Simulation summary

- Li₂ZrN₂ (P-3m1), neutral V(N): r²SCAN with the RPA's correction N vacancy formation energy with RPA correction 4.34 eV
- LaAl2N3 (Cmc21), neutral N vacancy: the RPA on a vacancy (on r²SCAN's orbitals, as a correction to PBEsol) N vacancy formation energy with RPA correction 4.13 eV
- CrZr3N6 (Cmc21), neutral N vacancy: r²SCAN with the RPA's correction N vacancy formation energy with RPA correction 1.59 eV
- Mo₂N (I4₁/amd), neutral V(N): r²SCAN with the RPA's correction N vacancy formation energy with RPA correction 0.39 eV
- B₃C₃N₂ (P-6m2), neutral V(N): r²SCAN with the RPA's correction N vacancy formation energy with RPA correction 6.87 eV
- Li₂TiN₂ (P-3m1), neutral V(N): r²SCAN with the RPA's correction N vacancy formation energy with RPA correction 2.98 eV
- LaWN₃ (R3c), neutral V(N): r²SCAN with the RPA's correction N vacancy formation energy with RPA correction 1.72 eV
- NaCl-type MnN, neutral V(N): r²SCAN with the RPA's correction N vacancy formation energy with RPA correction 0.27 eV
- In4AlN5 (I-4), neutral N vacancy: r²SCAN with the RPA's correction N vacancy formation energy with RPA correction 0.79 eV
- Sc3ZrN4 (Pm-3m), neutral N vacancy: r²SCAN with the RPA's correction N vacancy formation energy with RPA correction 4.21 eV
- TaWN2 (P-6m2), neutral N vacancy: r²SCAN with the RPA's correction N vacancy formation energy with RPA correction 1.19 eV